HSE06 run on GaBP2 (space group Pm, no. 6), neutral Ga_B defect (site 1 of 3), supercell of 24 atoms finished: theoretical largest energy gap near the Fermi level = 1.127 eV, theoretical gap between the highest occupied and lowest unoccupied levels = 1.127 eV
SOGGA run on ordered Hf0.5Ti0.5S0.5Se1.5 (space group C2/m, no. 12), nanosheet, thickness 1 layer finished: electron work function = 5.4 eV
HSE06 run on MgCd2Te3 (space group Cc, no. 9) finished: formation energy = -0.7 eV/atom
GGA-PBEsol run on MnMoP2 (space group P6_3/mmc, no. 194) finished: unit cell dimension a = 3.204 Å, lattice constant c = 11.77 Å
RPA@r2SCAN run on ScGaSi2O7 (space group C2, no. 5) finished: formation energy = -3.0 eV/atom
WC run on SrBi2O6 (space group P-31m, no. 162), neutral Va_Bi defect, supercell size: 27 atoms, reference: pure elements (remark: doubtful: it includes the strain energy of another functional's geometry) finished: ΔEf = 7.6 eV
HSE06 run on InGa2Al3P6 (space group C2, no. 5), (100)-oriented surface, 17.6 Å thick layer finished: E_surf = 0.9 J m-2
PET-MAD-S 1.6 (machine-learned potential) run on SnSi8C (space group P1, no. 1), neutral Va_Si defect (site 8 of 8), supercell size: 30 atoms, reference: pure elements finished: ΔEf = 3.7 eV
GGA-PBEsol run on Rh5Ge3 (space group Pbam, no. 55), (100)-oriented surface, 8.1 Å thick layer finished: average DOS within approximately ±0.2 eV of the Fermi level = 0.752 states/eV per atom
SevenNet-0 (machine-learned potential) run on BaCu2Al3 (space group P6/mmm), Ni substituting for Cu, 1 in 12 finished: ΔE_sub = -0.5 eV
PBEsol+SOC run on U2O2Te (space group I4/mmm, no. 139), (101)-oriented surface, 3.7 Å thick layer (remark: doubtful) finished: electron work function = 2.4 eV
PET-MAD-S 1.6 (machine-learned potential) run on CsPd2F5 (space group C2/m, no. 12), neutral He_i defect, supercell size: 32 atoms, reference: pure elements (remark: doubtful: the cells may differ in a second way, such as a distortion that only some of them made, so their differences needn't come from the stated change) finished: ΔEf = 0.2 eV
N12-SX run on ordered AlAs0.5Sb0.5 (space group Amm2, no. 38) finished: average DOS within approximately ±0.4 eV of the Fermi level = 0.280 states/eV per atom
HISS run on Au2Ag6Sb (space group Immm), (010) surface, 13.0 Å film finished: average DOS within approximately ±0.2 eV of the Fermi level = 0.271 states/eV per atom
r2SCAN+rVV10 run on TiWCr2N2 (space group P4mm, no. 99) finished: formation energy = -0.7 eV/atom
GGA-PBEsol run on Gd2Pd4SiGe3 (space group Amm2) finished: net magnetization = 1.4 μB/atom
r²SCAN run on Rb2Mn3S4 (space group Ibam, no. 72), neutral Va_S defect, supercell of 36 atoms (remark: not the ground state) finished: average nearest-neighbor outward relaxation at the defect site = -0.182 Å, displacement d_max of the most displaced host atom = 0.369 Å
r2SCAN+SOC run on Cs2HgF5 (space group P4/mmm, no. 123), neutral Va_F defect (6-fold site), supercell of 32 atoms finished: average DOS within approximately ±0.4 eV of the Fermi level = 0.400 states/eV per atom
r2SCAN+rVV10 run on ε-titanium monoxide, Ce_Ti defect (6-fold site), x_Ce = 11.1% (remark: doubtful: the average over energy may be far from the value at the Fermi level itself, and can even change the other way) finished: average DOS within approximately ±0.4 eV of the Fermi level = 0.448 states/eV per atom
r²SCAN run on SrAgVTe3 (space group P21/m), (001) surface, 9.4 Å film finished: E_surf = 0.3 J m-2
GGA-PBEsol run on Cs2LiAlH6 (space group Fm-3m, no. 225) finished: modulus of rigidity (Hill average) = 9.70 GPa, Young's modulus (Voigt–Reuss–Hill average) = 26.13 GPa, c11 = 28.91 GPa, c12 = 28.08 GPa, c44 = 30.37 GPa, Poisson's ratio (Hill) = 0.346
HSE06 run on HfTa2Nb3N6 (space group P-6m2), C substituting for N (next to 6 Nb), 1 in 24 finished: ΔE_sub = 1.1 eV
SCAN+rVV10 run on wolframite-type gallium tantalate (space group P2/c, no. 13), Gd_Ta defect, sublattice concentration 1/4 (remark: doubtful: it includes the strain energy of another functional's geometry) finished: ΔE_sub = 4.4 eV
HISS run on ordered In0.5Al0.5Se (space group C2/c, no. 15), (010)-oriented surface, 12.1 Å thick layer finished: ionization potential = 6.2 eV